* CuSbSe2 in No. 156: DFT (PBEsol) DOS near EF (about ±0.2 eV) 0.492 states/eV per atom, average electron speed at the Fermi level 3.998 10⁵ m/s
* ordered Zr0.4Ti0.6N in No. 166, 1.5 GPa: BLYP DOS near EF (about ±0.2 eV) 0.398 states/eV per atom
* Cu3PS4 in No. 6, +1.6% biaxial strain parallel to (001): r2SCAN meta-GGA DOS near EF (about ±0.2 eV) 0.408 states/eV per atom, ΔE vs. the undeformed cell 4.128 meV/atom, mean in-plane normal stress in the tension-positive convention 2.439 GPa
* CaTi2S4 in No. 10: DFT (PBEsol) DOS near EF (about ±0.2 eV) 0.613 states/eV per atom
* Mg2CdWTe6 in I4/m: DFT-LDA DOS near EF (about ±0.2 eV) 0.693 states/eV per atom
* LuLaTe6, 2D sheet: DFT (PBEsol) (remark: doubtful) DOS near EF (about ±0.2 eV) 0.264 states/eV per atom
* ordered W0.5Mo0.5 in No. 65: DFT (PBEsol) DOS near EF (about ±0.2 eV) 0.547 states/eV per atom, average electron speed at the Fermi level 7.612 10⁵ m/s
* Ga2CGe in P63/mmc: DFT (PBE) DOS near EF (about ±0.2 eV) 0.222 states/eV per atom
* SrNbO2Se in No. 123: revPBE DOS near EF (about ±0.2 eV) 0.301 states/eV per atom
* CaGaN in P4/nmm, +0.8% biaxial strain in the (001) plane: DFT-LDA DOS near EF (about ±0.2 eV) 0.142 states/eV per atom, ΔE vs. the undeformed cell 1.093 meV/atom, mean in-plane normal stress in the tension-positive convention 1.471 GPa
* HfWN in No. 8, [100]–[001] shear strain: +3.38%: AM05 DOS near EF (about ±0.2 eV) 0.341 states/eV per atom
* ordered HgS0.5Se0.5 in No. 166: DFT (PBEsol) DOS near EF (about ±0.2 eV) 0.443 states/eV per atom, average electron speed at the Fermi level 5.913 10⁵ m/s, G_VRH 27.10 GPa, Hill Young's modulus EH 73.65 GPa, c33 113.8 GPa, c44 34.09 GPa
* TaNi3 in No. 139, cell parameters taken from TaPd3: PW91 DOS near EF (about ±0.2 eV) 0.489 states/eV per atom, average electron speed at the Fermi level 3.642 10⁵ m/s, largest on-site spin moment 0.000 μ_B
* Ni3Sn4 in No. 12: revPBE DOS near EF (about ±0.2 eV) 0.401 states/eV per atom
* WAs2 in P6222: r2SCAN meta-GGA DOS near EF (about ±0.2 eV) 0.481 states/eV per atom
* CdSnO2 in P4/nmm, at 3 GPa: SCAN DOS near EF (about ±0.2 eV) 0.170 states/eV per atom
* Mo3FeN4 in P2/m, +3% uniaxial strain along [010]: RPBE DOS near EF (about ±0.2 eV) 0.600 states/eV per atom, electron spin polarization in an energy window around EF -0.51 %, largest on-site spin moment 2.762 μ_B
* Bi2P2S3 in No. 166: DFT (PBEsol) DOS near EF (about ±0.2 eV) 0.282 states/eV per atom
* CdI2-type PdTe2, uniaxial [1-100] strain of +2%, laterally clamped: r2SCAN meta-GGA DOS near EF (about ±0.2 eV) 0.460 states/eV per atom, ΔE vs. the undeformed cell 3.529 meV/atom, uniaxial stress (tension positive) 2.201 GPa
* ordered Ta0.5Nb0.5C in No. 187, under a pressure of 5 GPa, starting symmetry P-6m2: DFT-LDA DOS near EF (about ±0.2 eV) 0.428 states/eV per atom, average electron speed at the Fermi level 6.163 10⁵ m/s
* ordered Ta0.4Nb0.6C in No. 38, cell parameters taken from Ta2Nb3N5: r2SCAN meta-GGA DOS near EF (about ±0.2 eV) 0.716 states/eV per atom
* CuGaO2 in No. 65: r2SCAN+D4 (remark: doubtful) DOS near EF (about ±0.2 eV) 0.229 states/eV per atom
* FeB-type HfSi, -2% uniaxial deformation along [100]: r2SCAN meta-GGA DOS near EF (about ±0.2 eV) 0.208 states/eV per atom, ΔE vs. the undeformed cell 4.339 meV/atom, uniaxial stress (tension positive) -4.055 GPa
* Co4GeSi in C2/m, on the lattice of Pt4GeSi: DFT (PBE) DOS near EF (about ±0.2 eV) 1.793 states/eV per atom, electron spin polarization in an energy window around EF -71.30 %, largest on-site spin moment 1.042 μ_B